Computed values

acetylacetone (enol) adsorbed on bare amorphous HfO2 (0.84 intact molecules per nm²) was studied in r2SCAN+rVV10 (remark: not checked against measurements; one small patch, and a learned potential made the glass; at best metastable, as a reacted form is lower in r2SCAN+rVV10), where its adsorbate binding energy Eb (more negative = stronger binding) equals -2.39 eV. Palladium incorporated on the silicon sublattice in tetragonal hafnium orthosilicate in I4₁/amd, no. 141 was studied in DFT (r2SCAN) (remark: the spin is unsure), where its unpaired electron count at charge -4 equals 0.0, its local magnetic moment on the Pd atom in charge state +1, within its PAW sphere equals 0.38 μB, its local magnetic moment on the Pd atom in charge state -1, within its PAW sphere equals 0.56 μB and its local magnetic moment on the Pd atom in charge state -3, within its PAW sphere equals 0.68 μB. Within r2SCAN+rVV10//rev-vdW-DF2, CH₃OH(ads) → CH₃O(ads) + H(ads) on acetylacetonate-covered Rh(111) (1.9 ligands/nm²) (1.57 nm² cell, acac: acetylacetonate) (remark: the same calculation in rev-vdW-DF2 missed its lab check on clean surfaces' barriers; the barrier may be too high, as the path starts above the reactants' lowest state; the slab's lower magnetic state isn't used; the clean surface's cell may differ in width) is found to have a change in apparent activation energy relative to the clean surface, both measured from the gas phase of -0.03 eV. Within DFT (r2SCAN), V_As near the interface of coherently strained Al₀.₂₅Ga₀.₇₅As on GaAs(001) (3.5 Å inside the GaAs layer from interface no. 1, 4-fold Ga coordination) (remark: one site in one model; the same calculation in HSE06 missed its lab check) is found to have an effective Hubbard correlation energy U of the defect at charge +2 of -0.24 eV, an effective Hubbard correlation energy U of the defect at charge +1 of 0.89 eV and an effective Hubbard correlation energy U of the defect at charge 0 of -0.07 eV. The removal of one surface atom as SiO(g) on initially bare NiSi(010) surface (Pnma, shortest axis b) at an adsorbed O coverage of 28.3 nm⁻² (surface area of 1.13 nm² per cell) was studied in r2SCAN+rVV10 (remark: not checked against measurements; a rebuilt layer, which a real surface needn't reach; an upper bound; r2SCAN+rVV10's magnetism here may be an artefact; the starting surface has a lower form), where its E_removal (easiest site found, any ligands from the surface) equals 6.96 eV. The reaction C2H2(g) → C2H2* (addition to dangling bonds; one C atom bonds to each site) at two neighbouring rebonded atoms at a step's foot (bare Si and bare Si) on clean Si(001)-(2×1) with rebonded SB steps (A = 4.73 nm² per surface cell) was studied in r2SCAN+rVV10 (remark: a structure isn't fully relaxed; the steps were kept buckled, though a level form with spins is lower in some methods), where its zero-point energy correction to the reaction energy from the separated reactants to the product equals 0.15 eV. Within r2SCAN ΔSCF on r2SCAN+rVV10 geometries, a C atom (bonded to H, 2 C and Ru, and to Si of the surface) of intact adsorbed (benzene)(1,3-cyclohexadiene)ruthenium on dried amorphous SiO2, with strained, exposed Si and 1.4 free OH per nm² (coverage 0.69 per nm²) (remark: not checked against measurements; one small patch, and a learned potential made the glass; the surface is metastable, as it has a lower form) is found to have a core-level C 1s binding-energy shift (relative to C bonded to H, 2 C and Ru in gaseous Ru(C6H6)(chd), 1.43, 1.52 and 2.16 Å from its heavy neighbours) of 1.92 eV, an initial-state part of the C 1s shift (relative to C bonded to H, 2 C and Ru in gaseous Ru(C6H6)(chd), 1.43, 1.52 and 2.16 Å from its heavy neighbours) of 2.39 eV and a final-state (screening) part of the C 1s shift (relative to C bonded to H, 2 C and Ru in gaseous Ru(C6H6)(chd), 1.43, 1.52 and 2.16 Å from its heavy neighbours) of -0.47 eV. Ge-H bond oxidation of GeH₃-H by H₂O₂/HF in water (1 mol dm⁻³ preassociated etchant, 3 further water molecules treated explicitly, oxidation in one elementary step) was studied in ωB97M-V/SMD//B3LYP-D4 (remark: this method missed its lab check; probably too high, as this functional overestimates saddles with a long O-O bond), where its electronic energy of the transition state relative to the separated reactants (Ge-O forms, H-O forms, Ge-H breaks and O-O breaks) equals 127.8 kJ/mol. An O atom (neighbours Ga at 1.89 Å (which has 4 O), Zn at 2.00 Å (4 O), In at 2.10 Å (5 O), Ga at 2.20 Å (3 O); 3.98 Å from the defect) at an O vacancy holding one H (charge 0; as H on metal; the missing O was bonded to 1 In, 1 Ga and 1 Zn; nearest metals In at 2.0 Å, Zn at 2.2 Å, Ga at 2.4 Å, Zn at 3.1 Å and Zn at 3.2 Å) in a-InGaZnO (In:Ga:Zn = 1:1:2) was studied in LAK on r2SCAN geometries (remark: not checked against measurements; a learned potential made the glass; it may ionize in a larger cell; this form is never the stable one in HSE06), where its isotropic hyperfine interaction constant of the ¹⁷O nucleus equals -62.6 MHz, its oxygen-17 principal hyperfine parameter A of smallest magnitude equals -55.4 MHz, its ¹⁷O HFC tensor principal value of intermediate magnitude equals -55.5 MHz and its ¹⁷O hyperfine tensor eigenvalue of greatest magnitude equals -76.7 MHz. Within binary-encounter-Bethe (BEB) theory on G0W0 levels//ωB97X-D3(BJ), gaseous BiBr (name: bismuth monobromide) (remark: not checked against measurements) is found to have a total electron-impact ionization cross section at 70 eV of 9.66 Å², a total electron-impact ionization cross section at 100 eV of 8.71 Å², a total electron-impact ionization cross section at 200 eV of 6.21 Å², a total electron-impact ionization cross section at 500 eV of 3.36 Å² and a total electron-impact ionization cross section at 1000 eV of 1.97 Å². A pair made of titanium incorporated on the aluminum sublattice and silicon incorporated on the aluminum sublattice in aluminium nitride (charge +1, spin 1/2, about C1 symmetry, nucleus: Ti with 4 N at 1.95 to 2.06 Å, part of the defect and with the most spin) was studied in DD-PBE0 on HSE06 geometries (remark: not checked against measurements), where its nuclear quadrupole coupling constant CQ of ⁴⁷Ti equals 35.0 MHz. An O atom (bonded to 1 In and 3 Ga; 3.46 Å from the defect) at an O vacancy (charge +2; the missing O was bonded to 1 In, 2 Ga and 1 Zn; nearest metals Zn at 2.2 Å, Ga at 2.3 Å, Ga at 2.3 Å, In at 2.5 Å and Ga at 3.3 Å) in a-InGaZnO (In:Ga:Zn = 2:3:1) was studied in LAK on r2SCAN geometries (remark: such values missed their lab check; a learned potential made the glass; includes a lasting rearrangement of the glass), where its nuclear quadrupole coupling constant C_Q of ¹⁷O equals 3.30 MHz. A Ga atom (bonded to 4 O; 2.85 Å from the defect) at an O vacancy holding two H (charge +2; as one H on metal and a hydroxyl; the missing O was bonded to 2 Ga; nearest metals Ga at 1.8 Å, Ga at 2.0 Å, Ga at 2.7 Å, In at 3.3 Å and In at 3.5 Å) in non-crystalline In-Ga oxide of metal composition In:Ga = 1:2 was studied in HSE06 on r2SCAN geometries (remark: such values missed their lab check; a learned potential made the glass), where its C_Q(⁷¹Ga) equals 21.8 MHz. Within DFT (r2SCAN), In on Hf's site near the interface of amorphous HfO2 on amorphous In3GaZn2O8 (5.6 Å into the amorphous HfO2 from interface 2, at a site bonded to 6 O) (remark: one site in one model; shallow levels aren't counted) is found to have a thermodynamically stable charge state with EF at the valence band maximum of amorphous In₃GaZn₂O₈ of 1 e and a stable defect charge for the Fermi level at the bottom of the conduction band of amorphous In₃GaZn₂O₈ of -1 e. Ti migration by the vacancy mechanism in Mo2C in Pbcn (on Mo's site, paired with a vacancy of Mo, axes a < c < b, rich limits set by the pure elements or spontaneous vacancies, ignoring other compounds) was studied in optB86b-vdW on r2SCAN geometries (remark: the same calculation in r2SCAN missed its lab check; diffusion in real samples may be far faster), where its Mo-rich activation energy for diffusion via equilibrium vacancies equals 5.42 eV and its C-rich activation energy for diffusion via equilibrium vacancies equals 5.14 eV. A pair made of carbon incorporated on the oxygen sublattice and carbon incorporated on the oxygen sublattice in ordered Hf₀.₅Zr₀.₅O₂ in Pc, no. 7 (polar orthorhombic phase, Hf and Zr in alternate (001) planes, charge +1, spin 1/2, on the O site with 2 Hf and 2 Zr at a mean 2.19 Å and the O site with 2 Hf and 2 Zr at a mean 2.19 Å, about C1 symmetry, nucleus: C with 1 C at 1.30 Å, 2 Zr at 2.24 to 2.28 Å and 2 Hf at 2.43 to 2.62 Å, part of the defect and with the most spin) was studied in PBEsol on HSE06 geometries (remark: this charge is never the stable one), where its ¹³C isotropic hyperfine parameter a_iso equals 2.29 MHz, its ¹³C anisotropic hyperfine parameter b (A∥ = a + 2b) equals 22.3 MHz and its N↑ − N↓ in the atom's Voronoi cell equals 0.252 electrons. The O PKA in indium gallium zinc oxide (layered, ordered Ga/Zn sites, lattice constants b < a < c, 2 Ga + 2 Zn neighbours, 182 atoms, T = 0 K, PKA direction [0.54 1 0.46], 52° from the nearest bond direction, impact parameter 1.1 Å on the In atom 4.6 Å along the path, single run with E_PKA = 14.3 eV) was studied in HSE06 on r2SCAN geometries (remark: not checked against measurements; may be off, as a trajectory didn't conserve energy well; may depend on the k-points and the cell's size), where its highest potential energy of any trajectory frame, referenced to the ideal crystal equals 11.76 eV. Within DD-PBE0 on HSE06 geometries, mercury incorporated on the silicon sublattice in beta-trisilicon tetranitride in P6₃/m, no. 176 (q = 0, S = 1, approx. Cs point group) is found to have a sum of Hg atomic spin populations of 0.12 electrons, a sum of N atomic spin populations of 1.86 electrons and a sum of Si atomic spin populations of 0.02 electrons. Within RPBE, a pair made of antisite nitrogen on the boron sublattice and aluminum incorporated on the boron sublattice in hexagonal boron nitride (at the measured lattice, charge +2, C1 symmetry, atom: the defect's N, with 3 N as neighbours) is found to have an Einstein wavenumber ν̃_E in the stiffest direction with the remaining atoms held fixed of 1149 cm-1. Within DFT (r2SCAN), an interstitial silver atom in monoclinic zirconium oxide (most stable configuration on the diffusion path) (remark: a rival form or path lies close; not checked against measurements) is found to have a ΔV_rel (q = +2, EF = EV) of 12.0 Å³ and a relaxation volume for q = +2, EF at the CBM of 12.3 Å³. Within optB88-vdW on rev-vdW-DF2 geometries, an ordered monolayer of the carboxylic acid C8H8O2 (R-COOH → RCOO* + ½ H2, R = benzyl) on clean Cu(111) (3.64 molecules/nm², 1 per cell) (remark: not checked against measurements; noisy by about 0.05 eV) is found to have a surface work function prior to functionalisation of 5.08 eV. A pair made of zirconium incorporated on the aluminum sublattice and magnesium incorporated on the aluminum sublattice in alpha-aluminium oxide (q = +1, S = 1/2, approximately C1 symmetry) was studied in PBEsol on HSE06 geometries, where its sum of Al atomic spin populations equals -0.01 electrons, its sum of Mg atomic spin populations equals 0.00 electrons, its sum of O atomic spin populations equals 1.00 electrons and its sum of Zr atomic spin populations equals 0.00 electrons. Pb on Al's site in Al4Sb3As in P-43m (an ordered alloy) was studied in r2SCAN+rVV10, where its Bader charge on Pb for defect charge state q = +1 equals 0.35 e, its Bader charge on Pb for defect charge state q = 0 equals 0.37 e and its Bader charge on Pb for defect charge state q = -1 equals 0.41 e. Within optB88-vdW on rev-vdW-DF2 geometries, an ordered monolayer of the amine C12H27N (R-NH2 → RNH2*, R = dodecyl) on clean Ag(111) (3.97 molecules/nm², 2 per cell) (remark: not checked against measurements; noisy by about 0.05 eV) is found to have a surface work function prior to functionalisation of 4.81 eV. A C atom (bonded to H and 2 C, and to Si of the surface) of intact adsorbed pyridine on bare 4H-polytype SiC(11-20) (at a coverage of 0.93/nm²) was studied in PBEsol ΔSCF on r2SCAN+rVV10 geometries, where its C 1s BE (vs. E_vac of the adsorbate-free surface, one-point calibration to experiment) equals 289.34 eV and its binding energy offset of the carbon 1s photoemission peak from the substrate's own peak equals 1.24 eV. Within LAK on r2SCAN geometries, an O vacancy (charge +1; the missing O was bonded to 2 Ga and 1 Zn; nearest metals Ga at 1.7 Å, Zn at 1.7 Å, Ga at 2.9 Å, Ga at 3.1 Å and Ga at 3.3 Å) in a-InGaZnO (In:Ga:Zn = 1:4:1) (remark: not checked against measurements; a learned potential made the glass; this form is never the stable one in HSE06) is found to have an RMS field spread σB of the whole In, Ga and H EPR hyperfine pattern about its center of gravity of 98.5 mT, a root-mean-square width of the entire electron spin resonance spectrum arising from indium, gallium and hydrogen hyperfine interactions (neglecting the nucleus that broadens it most) of 6.3 mT and an effective fraction of the ~170-atom cell over which the spin is delocalised (participation ratio) of 0.034. Within PBE0-D3(BJ)//ωB97X-D3(BJ), the reactant complex of the gas-phase ligand exchange MgCp2 + AlCl3 → MgCpCl + AlCpCl2 (singlet) (remark: not checked against measurements) is found to have a 298 K enthalpy referenced to the isolated reactants of -86.5 kJ mol⁻¹. CoSi₂ growth by thermal ALD from cobalt acetylacetonate, Co(acac)2, followed by SiH₄ on a CoSi₂(110) surface terminated by both Co and Si (doses: 10 Pa for 2 s then 100 Pa for 10 s, with 5 s purges, acac: acetylacetonate) was studied in a mean-field microkinetic model on optB88-vdW//rev-vdW-DF2 (worse than guessing on published processes) (remark: this model missed its lab check; the model has no sink for the precursor's carbon, so any that stays limits growth; no growth of CoSi2, with solid C favoured; that may be false, as this functional puts deposition too far uphill), where its net GPC (Co, 100 °C) equals 0.00 atoms/nm² and its net GPC (Si, 100 °C) equals 0.00 atoms/nm². Within hybrid DFT (HSE06), H interstitial near the amorphous ZrO₂/amorphous Al₂O₃ interface (z = 0.3 Å into a-Al₂O₃ (z = 0 at interface 2), nearest bonded atoms 1 O at q = +1 and 2 Zr at q = -1) (remark: one site in one model; the H stays a proton, with its electrons on the stack's own atoms; its depth differs with its charge; this method missed its lab check) is found to have an effective Hubbard correlation energy U of the defect at charge 0 of -2.39 eV. Within hybrid DFT (HSE06), a pair made of nitrogen incorporated on the oxygen sublattice and calcium incorporated on the yttrium sublattice in cubic yttrium(III) oxide (charge -1, spin 1/2, on the Y site with 6 O at a mean 2.28 Å, about C1 symmetry, nucleus: O with 3 Y at 2.21 to 2.27 Å and 1 Ca at 2.38 Å, 3.05 Å from the atom with the most spin) is found to have an isotropic part of the ¹⁷O hyperfine tensor of -3.90 MHz, an anisotropic ¹⁷O hyperfine coupling constant b (A∥ = a + 2b) of -2.76 MHz, a ¹⁷O quadrupolar coupling constant CQ of -1.14 MHz, an electric field gradient asymmetry parameter of 0.58, a N↑ − N↓ in the atom's Voronoi cell of 0.015 electrons and a s-orbital spin population in the atom's PAW sphere of 0.001 electrons. Within r2SCAN+rVV10, the removal of one surface atom as Mo(g) on H/Mo(100) with 1.3 H atoms nm⁻² adsorbed on the originally clean surface (surface area of 0.79 nm² per cell) (remark: not checked against measurements; an upper bound; r2SCAN+rVV10's magnetism here may be an artefact) is found to have an E_removal (easiest site found, any ligands from the surface) of 6.42 eV. Within RPBE on r2SCAN geometries, vacancy-assisted lanthanum migration in cubic purple gold in Fm-3m, no. 225 (substitutional on the Al site, paired with V_Al) (remark: not checked against measurements) is found to have a solute–vacancy binding energy (positive = attractive) of 1.66 eV.